Computed values

* trigonal Ta₃TeI₄Br₃ (space group P3m1, trigonal): r2SCAN+rVV10 average Bader volume per Ta atom 15.3 Å³, average Bader volume per Te atom 34.3 Å³, average Bader volume per I atom 38.8 Å³, average Bader volume per Br atom 31.7 Å³
* CaLa3Zn2 (space group P4/mmm): r²SCAN average Bader volume per Ca atom 23.4 Å³, average Bader volume per La atom 33.5 Å³, average Bader volume per Zn atom 29.6 Å³
* orthorhombic TiInBi intermetallic (space group Fddd, orthorhombic): r²SCAN average Bader volume per Ti atom 13.2 Å³, average Bader volume per In atom 27.1 Å³, average Bader volume per Bi atom 31.2 Å³
* orthorhombic (NH₄)₂CrCl₅·H₂O (space group Pnma, orthorhombic): r2SCAN+U+rVV10 average Bader volume per N atom 14.6 Å³, average Bader volume per H atom 2.6 Å³, average Bader volume per Cr atom 8.9 Å³, average Bader volume per O atom 16.2 Å³, average Bader volume per Cl atom 29.1 Å³
* Y2RuGeSi (space group C2/m): r²SCAN average Bader volume per Y atom 16.1 Å³, average Bader volume per Ru atom 22.6 Å³, average Bader volume per Ge atom 28.2 Å³, average Bader volume per Si atom 17.5 Å³
* triclinic samarium copper tungsten oxide SmCuW₂O₈ (space group P1̄, triclinic): r²SCAN average Bader volume per Sm atom 15.1 Å³, average Bader volume per Cu atom 13.6 Å³, average Bader volume per W atom 9.2 Å³, average Bader volume per O atom 13.5 Å³
* Mn2(PO4)F (space group C2/c): r2SCAN+U average Bader volume per Mn atom 10.6 Å³, average Bader volume per P atom 2.7 Å³, average Bader volume per O atom 14.6 Å³, average Bader volume per F atom 13.7 Å³
* cubic ZrCoRuAl intermetallic (space group F4̄3m, cubic): r²SCAN average Bader volume per Zr atom 12.2 Å³, average Bader volume per Co atom 15.9 Å³, average Bader volume per Ru atom 22.4 Å³, average Bader volume per Al atom 7.7 Å³
* triclinic C₁₂H₁₆N₂O₂S (space group P1̄, triclinic): r2SCAN+rVV10 average Bader volume per C atom 10.0 Å³, average Bader volume per H atom 6.2 Å³, average Bader volume per O atom 17.8 Å³, average Bader volume per N atom 14.2 Å³, average Bader volume per S atom 5.8 Å³
* triclinic C₁₃H₁₄BrNO (space group P1̄, triclinic): r2SCAN+rVV10 average Bader volume per C atom 9.7 Å³, average Bader volume per H atom 6.3 Å³, average Bader volume per O atom 15.7 Å³, average Bader volume per N atom 13.3 Å³, average Bader volume per Br atom 38.4 Å³
* triclinic C₁₈H₄₂B₂₀ (space group P1̄, triclinic): r2SCAN+rVV10 average Bader volume per C atom 10.0 Å³, average Bader volume per H atom 9.0 Å³, average Bader volume per B atom 5.6 Å³
* C18H26N4O12Zn (space group P-1): r2SCAN+rVV10 average Bader volume per N atom 12.0 Å³, average Bader volume per H atom 3.9 Å³, average Bader volume per Zn atom 9.3 Å³, average Bader volume per C atom 8.1 Å³, average Bader volume per O atom 17.0 Å³
* KAcNb6Cl18 (space group R3): r2SCAN+rVV10 average Bader volume per K atom 22.6 Å³, average Bader volume per Ac atom 24.5 Å³, average Bader volume per Nb atom 13.7 Å³, average Bader volume per Cl atom 28.1 Å³
* Ge2MoF8 (space group P-1): r2SCAN+U+rVV10 average Bader volume per Ge atom 17.1 Å³, average Bader volume per Mo atom 10.5 Å³, average Bader volume per F atom 13.9 Å³
* hexagonal Sr₂CaMg₆ intermetallic (space group P6/mmm, hexagonal): r²SCAN average Bader volume per Sr atom 23.9 Å³, average Bader volume per Ca atom 18.4 Å³, average Bader volume per Mg atom 36.2 Å³
* monoclinic Cr₂Zn₂Al₇ intermetallic (space group C2/m, monoclinic): r²SCAN average Bader volume per Cr atom 17.5 Å³, average Bader volume per Zn atom 19.3 Å³, average Bader volume per Al atom 13.0 Å³